| Compound | Symmetry | System | Theory | Remark | Result | observed |
|---|---|---|---|---|---|---|
| C18H12AgS12 | P-1 | - | r2SCAN+D3(BJ) | - | volume 12.7 A^3/atom | - |
| Hg2ZnS2Se | C2 | - | PET-OMAD-S (machine-learned potential) | - | bulk modulus K 28 GPa | - |
| cesium silver fluoride (CsAg3F6) | Cmmm | - | SOGGA | - | average DOS within approximately ±0.2 eV of the Fermi level 0.395 states/eV per atom | - |
| Nb2Co7 intermetallic | C2/m | pressurized to 5 GPa | DFT (PBEsol) | - | magnetization M 0.56 μ_B/atom | - |
| copper nickel oxide (CuNiO2) | R-3m | fixed CuFeO2 cell | MS0 | doubtful: a control may not isolate what it is meant to, or may not be quite as described | average DOS within approximately ±0.2 eV of the Fermi level 0.417 states/eV per atom; ⟨v_F⟩ 2.770 10⁵ m/s; DOS spin polarization near E_F 100 %; largest local spin magnetic moment μ_spin 1.136 μ_B | - |
| V2FeNi3 intermetallic | P4/mmm | fixed Mn2FeNi3 cell | hybrid DFT (HSE06) | - | magnetization M 0.60 μ_B/atom | - |
| platinum zirconium oxide (Pt2Zr2O) | P4/mmm | - | SevenNet-0 (machine-learned potential) | - | volume 15.3 A^3/atom | - |
| lithium titanium iridium silicide (LiTiIrSi) | F-43m | - | TPSS | - | harmonic average of the effective mass of holes over crystal directions 0.833 m₀ | - |
| iron cobalt copper boride (Fe2CoCuB4) | Imm2 | -2.4% [100] uniaxial strain | AM05 | - | average DOS within approximately ±0.2 eV of the Fermi level 0.571 states/eV per atom; DOS spin polarization near E_F -40.59 %; largest local spin magnetic moment μ_spin 0.773 μ_B | - |
| KO4Cl | P42/nmc | - | DFT (PBEsol) | - | theoretical smallest direct gap 5.518 eV | KO4Cl (Pnma): band gap = 6.0 eV (approximate value) |
| C14H10N4Se4 | P-1 | at 1 GPa | rVV10 | - | average DOS within approximately ±0.4 eV of the Fermi level 0.131 states/eV per atom | - |
| FeNi5As | P4/mmm | - | hybrid DFT (HSE06) | - | theoretical bandgap energy 0.00 eV | - |
| Ni2Co5Si2Ge2 | P3m1 | - | DFT (PBEsol) | - | average DOS within approximately ±0.4 eV of the Fermi level 0.927 states/eV per atom; DOS spin polarization near E_F -3.07 %; largest local spin magnetic moment μ_spin 0.094 μ_B | - |
| Au2CuIn intermetallic | I4/mmm | - | r2SCAN-L | doubtful: it includes the strain energy of another functional's geometry | heat of formation -0.06 eV atom⁻¹ | - |
| Sr2In6Cd intermetallic | P-3m1 | - | MACE-MPA-0 (machine-learned potential) | - | shear modulus (VRH average) 12.11 GPa; Hill-averaged Young's modulus 32.23 GPa; elastic tensor component C11 47.41 GPa; elastic tensor component C12 22.69 GPa; elastic tensor component C13 23.30 GPa; elastic tensor component C33 52.40 GPa | - |
| Pt2CuZn | I4/mmm | - | PET-OMAD-S (machine-learned potential) | - | elastic tensor component C44 90.62 GPa; Poisson's ratio from the Hill-averaged bulk and shear moduli 0.355; polycrystalline longitudinal sound velocity 4.188 km s⁻¹; v_t (polycrystal) 1.986 km s⁻¹; Debye temperature from elastic constants 279.0 K | - |
| MoHf2Se3Te3 | P3m1 | - | rev-vdW-DF2 | - | volume 25.5 A^3/atom | - |
| indium copper aluminum oxide (InCuAl2O4) | P-6m2 | - | DFT (r2SCAN) | doubtful: the gap is so narrow that the bands may be crossed or inverted | theoretical bandgap energy 0.05 eV | - |
| InB2NAs2 | P3m1 | - | DFT (PBEsol) | - | volume 13.8 A^3/atom | - |
| SrGe3Te4 | Pm | - | DFT (PBEsol) | - | shear modulus (VRH average) 19.60 GPa; Hill-averaged Young's modulus 49.60 GPa; median ħω of optical transitions 1.657 eV; Poisson's ratio from the Hill-averaged bulk and shear moduli 0.265; polycrystalline longitudinal sound velocity 3.211 km s⁻¹ | - |
| HgFe | P4/mmm | on the lattice of PtFe | PBEsol+DMFT | - | maximum long-time d-shell magnetic moment in the paramagnetic phase 1.939 μ_B; max. d-shell μ_inst 2.324 μ_B | - |
| MnCu2SiS3Se | Cm | pressurized to 5 GPa | hybrid DFT (HSE06) | - | volume 18.4 A^3/atom | - |
| Cr3Re4 | I4/mmm | on the lattice of Cr3Mn4 | DFT (PBEsol) | - | average DOS within approximately ±0.2 eV of the Fermi level 0.856 states/eV per atom | - |
| Co2NiSn intermetallic | P4/mmm | - | GAM | - | bulk modulus K 135 GPa | - |